{"compound": "alpha-cristobalite SiO₂ (101) surface carrying 4.9 × 10¹⁴ single silanols/cm²", "system": "band of the symmetric Mo-Cl stretch of Cl bonded to Mo (one mode per cell) at the reacting site before the step O-MoCl4* + H2S → O-MoCl3(SH)* + HCl (earlier: MoCl5 binds at O-H and loses Cl as HCl), 1.6 nm² per periodic cell", "method": "r²SCAN+rVV10", "average length of the stretching bonds [Å]": 2.256, "interatomic force constant along the bond axis, from the Cartesian Hessian [eV/Å²]": 13.8}
{"compound": "aqueous conversion of [Cu(NH3)(H2O)5]³⁺ (octahedral, triplet) to [Cu(NH3)(H2O)5]³⁺ (octahedral, singlet)", "method": "r²SCAN-D4/SMD//B3LYP-D4 with no outer waters", "remark": "not checked against measurements", "ΔG⦵ at 25 °C [kJ mol⁻¹]": 55.9}